{"compound": "Ce4Ge5Si2", "space_group": "P2/m", "method": "hybrid DFT (HSE06)", "theoretical electronic band gap [eV]": 0.00}
{"compound": "ZnOs2O6", "space_group": "P42/mnm", "method": "hybrid DFT (HSE06)", "theoretical electronic band gap [eV]": 1.48}
{"compound": "hexagonal SrNi₃Ge₂", "space_group": "P6₃/mmc", "method": "hybrid DFT (HSE06)", "theoretical electronic band gap [eV]": 0.00}
{"compound": "monoclinic LuAsP₄", "space_group": "P2₁/m", "method": "hybrid DFT (HSE06)", "theoretical electronic band gap [eV]": 0.77}
{"compound": "monoclinic ReOF₄", "space_group": "C2/c", "method": "hybrid DFT (HSE06)", "theoretical electronic band gap [eV]": 3.07}
{"compound": "trigonal KNaHfBr₆", "space_group": "P3̄1c", "method": "hybrid DFT (HSE06)", "theoretical electronic band gap [eV]": 4.64}
{"compound": "rhombohedral Cs₂RbEuCl₆", "space_group": "R3̄m", "method": "hybrid DFT (HSE06)", "theoretical electronic band gap [eV]": 2.70}
{"compound": "orthorhombic FrNa₂BS₃", "space_group": "Pmmn", "method": "hybrid DFT (HSE06)", "theoretical electronic band gap [eV]": 3.45}